Crystal & System & Method & Remark & Initial-state O 1s binding-energy shift (relative to its element's mean in the defect-free film) [eV] & Initial-state O 1s binding-energy shift (relative to the same atom without the defect) [eV] \\
\hline
amorphous InGaZnO_x (In/Ga/Zn molar ratio 2/3/1) & O atom (bonded to 1 In and 2 Ga; 3.09 Å from the defect) at interstitial H (charge +1; as a hydroxyl; nearest metals Ga at 2.5 Å, In at 2.6 Å, Ga at 2.7 Å, In at 2.9 Å and Ga at 2.9 Å) & DFT-r2SCAN & not checked against measurements; a learned potential made the glass; without the cell's charged background, about 0.2 eV higher per unit of positive charge; with the core hole its sign may differ & -0.10 & 0.22 \\
amorphous InGaZnO_x (In/Ga/Zn molar ratio 2/1/3) & O atom (bonded to 4 Zn; 3.82 Å from the defect) at interstitial H (charge -1; as a hydroxyl; nearest metals Zn at 2.5 Å, Ga at 2.7 Å, Zn at 2.7 Å, In at 2.9 Å and In at 2.9 Å) & DFT-r2SCAN & not checked against measurements; a learned potential made the glass; it may ionize in a larger cell; metals trap two of the electrons, and in HSE06 such forms are almost never as stable as charge +1; includes a lasting rearrangement of the glass; without the cell's charged background, about 0.2 eV higher per unit of positive charge; with the core hole its sign may differ & 0.04 & 0.35 \\
amorphous Ga-Zn-O with Ga:Zn = 1:2 & O atom (bonded to 2 Ga and 1 Zn; 3.28 Å from the defect) at interstitial H (charge -1; as a hydroxyl; nearest metals Ga at 2.3 Å, Zn at 2.4 Å, Zn at 2.6 Å, Zn at 2.7 Å and Zn at 3.0 Å) & DFT-r2SCAN & not checked against measurements; a learned potential made the glass; metals trap two of the electrons, and in HSE06 such forms are almost never as stable as charge +1; includes a lasting rearrangement of the glass; without the cell's charged background, about 0.2 eV higher per unit of positive charge; with the core hole its sign may differ & -0.13 & -0.26 \\
In$_2$O$_3$ with an amorphous structure & O atom (bonded to 3 In; 3.37 Å from the defect) at interstitial H (charge -1; as a hydroxyl; nearest metals In at 2.6 Å, In at 2.7 Å, In at 2.7 Å, In at 2.7 Å and In at 2.9 Å) & DFT-r2SCAN & not checked against measurements; a learned potential made the glass; it may ionize in a larger cell; metals trap two of the electrons, and in HSE06 such forms are almost never as stable as charge +1; without the cell's charged background, about 0.2 eV higher per unit of positive charge; with the core hole its sign may differ & -0.27 & -0.02 \\